Q: What does r2SCAN meta-GGA give for La4GeSi3 (Pmm2)?
A: The nearest-neighbour Si–Si distance is 2.51 angstrom, the nearest-neighbour bond length d(Ge–Si) is 2.57 angstrom, the nearest-neighbour bond length d(La–Ge) is 3.16 angstrom and the nearest-neighbour bond length d(La–Si) is 3.16 angstrom.

Q: What does r2SCAN+rVV10 give for RbCuTiTe2Se (P21/m)?
A: The N(E_F) with SOC is 0.13 per eV per atom.

Q: What does r2SCAN meta-GGA give for Ca3MgAu4 (P4/mmm)?
A: The EFG tensor eigenvalue V_zz for Mg is 0.53 ×10²¹ V/m², the asymmetry parameter of the electric field gradient at Mg is 0.00, the magnitude of the Mg quadrupole coupling constant is 2.54 MHz and the maximum magnesium nuclear quadrupole resonance (NQR) frequency is 0.763 MHz.

Task: estimate the r2SCAN meta-GGA result for CePdSn (No. 189).
Answer: nearest-neighbour bond length d(Pd–Sn) 2.82 angstrom and nearest-neighbour bond length d(Ce–Pd) 3.10 angstrom

Task: estimate the r2SCAN+rVV10 result for In8Bi3 (No. 12).
Answer: density of states at the Fermi energy 0.47 per eV per atom

Q: What does r2SCAN+U give for TlSrPuCl6 (No. 163)?
A: The mean Bader basin volume V_Bader of Tl is 34.5 Å³, the mean Bader basin volume V_Bader of Sr is 19.2 Å³, the mean Bader basin volume V_Bader of Pu is 20.6 Å³ and the mean Bader basin volume V_Bader of Cl is 37.5 Å³.

Q: What does r2SCAN+rVV10 give for Cu(NH3)2Cl2 (Cmcm)?
A: The spacing between the uppermost valence band and the next one of like spin is 0.00 eV.

Task: estimate the HSE06 hybrid DFT result for Ca2MnIrO6 (No. 12).
Answer: theoretical E_g (direct) 1.09 eV

Q: What does r2SCAN+rVV10 give for C7H8N4 (P21212)?
A: The elastic stiffness constant C44 is 1.6 GPa, the elastic stiffness constant C55 is 1.3 GPa and the elastic stiffness constant C66 is 7.6 GPa.

Q: What does r2SCAN meta-GGA give for FeNi3Pt4 (I4/mmm)?
A: The real relative permittivity (n² − k²) at 633 nm is -9.8 and the ε″(633 nm) is 28.

Task: estimate the r2SCAN+rVV10 result for Na6CaI8 (No. 225).
Answer: EFG tensor eigenvalue V_zz for Na 0.014 ×10²¹ V/m², asymmetry parameter of the electric field gradient at Na 0.11, magnitude of the Na quadrupole coupling constant 0.035 MHz, maximum sodium nuclear quadrupole resonance (NQR) frequency 0.018 MHz and EFG tensor eigenvalue V_zz for Ca 0.00 ×10²¹ V/m²

Task: estimate the HSE06 hybrid DFT result for PbBiSbO6 (No. 163).
Answer: theoretical E_g 2.42 eV

Q: What does r2SCAN+rVV10 give for In6ICl5 (No. 12)?
A: The nearest-neighbour bond length d(In–Cl) is 2.92 angstrom and the nearest-neighbour bond length d(In–I) is 3.41 angstrom.

Task: estimate the r2SCAN meta-GGA result for ScMnCoC2 (No. 119).
Answer: ħω_p 4.09 eV, Fermi-surface rms average of v_F 3.75 ×10⁵ m/s, product of electrical resistivity ρ and carrier mean free path λ 11.5 ×10⁻¹⁶ Ω m², minimum plasma frequency 3.94 eV, ω_p,max 4.37 eV and product of bulk resistivity and mean free path (ρ_0λ) along the optimal axis 10.3 ×10⁻¹⁶ Ω m²

Task: estimate the r2SCAN+rVV10 result for PtTe (P42/mmc).
Answer: shear modulus G 15.1 GPa, Young's modulus 43.1 GPa, Poisson ratio 0.43, crystal density 10.2 g/cc, bulk modulus 89.8 GPa and A_U 11

Q: What does r2SCAN+rVV10 give for C7H7ClCoN2O4 (No. 15)?
A: The number of electrons in occupied 3d states per Co atom is 7.2, the centre of gravity of the occupied Co 3d states with respect to the top of the valence band is -1.97 eV, the number of electrons in occupied 2p states per C atom is 2.4, the centre of gravity of the occupied C 2p states with respect to the top of the valence band is -6.91 eV, the number of electrons in occupied 2p states per O atom is 4.7 and the centre of gravity of the occupied O 2p states with respect to the top of the valence band is -4.89 eV.

Q: What does r2SCAN meta-GGA give for ScHf5N5 (No. 12)?
A: The ħω_p is 4.10 eV, the Fermi-surface rms average of v_F is 4.76 ×10⁵ m/s, the product of electrical resistivity ρ and carrier mean free path λ is 16.2 ×10⁻¹⁶ Ω m², the minimum plasma frequency is 3.82 eV, the ω_p,max is 4.40 eV and the product of bulk resistivity and mean free path (ρ_0λ) along the optimal axis is 14.7 ×10⁻¹⁶ Ω m².

Task: estimate the HSE06 hybrid DFT result for C14H20MnN2O10 (No. 2).
Answer: theoretical E_g (direct) 3.91 eV

Task: estimate the r2SCAN meta-GGA result for NiRh2Ir (No. 139).
Answer: number of electrons in occupied 3d states per Ni atom 8.7, DOS-weighted average of E − E_F over occupied Ni 3d states -2.09 eV, number of electrons in occupied 4d states per Rh atom 8.2, DOS-weighted average of E − E_F over occupied Rh 4d states -3.19 eV, number of electrons in occupied 5d states per Ir atom 7.8 and DOS-weighted average of E − E_F over occupied Ir 5d states -3.65 eV

Task: estimate the r2SCAN+rVV10 result for Cu2InTe2S (No. 9).
Answer: magnitude of the S quadrupole coupling constant 8.37 MHz and maximum sulfur nuclear quadrupole resonance (NQR) frequency 4.20 MHz

Task: estimate the r2SCAN+rVV10 result for NaSbF4 (sodium tetrafluoroantimonate(III)) (No. 14).
Answer: elastic stiffness constant C11 45.0 GPa, elastic stiffness constant C12 8.0 GPa, elastic stiffness constant C13 20.9 GPa, elastic stiffness constant C22 38.2 GPa, elastic stiffness constant C23 14.8 GPa and elastic stiffness constant C33 46.4 GPa

Q: What does r2SCAN+U give for CaPd3V4O12 (No. 148)?
A: The EFG tensor eigenvalue V_zz for Ca is -0.67 ×10²¹ V/m², the asymmetry parameter of the electric field gradient at Ca is 0.20, the magnitude of the Ca quadrupole coupling constant is 0.659 MHz and the maximum calcium nuclear quadrupole resonance (NQR) frequency is 0.141 MHz.

Task: estimate the r2SCAN meta-GGA result for Ba8Si6Bi (Pbcn).
Answer: total magnetic moment per atom 0.07 Bohr magnetons per atom

Q: What does r2SCAN meta-GGA give for Ag2MnInS4 (I-4)?
A: The magnetization is 0.25 T and the Fermi-level spin polarization is 100 %.